Calculated properties

B GB diffusion in fcc Ir (along the Σ3(112)[1-10] STGB) | r2SCAN (remark: this method missed its lab check) | Em(B_i) along [1-10]: 1.07 eV | Em(B_i) along [11-1]: 3.59 eV
GB diffusion of B in the Σ5 (310)[001] symmetric tilt GB of fcc Rh | PBEsol (remark: the same calculation in r2SCAN missed its lab check) | Em(B_i) along [001]: 1.29 eV | Em(B_i) along [1-30]: 1.13 eV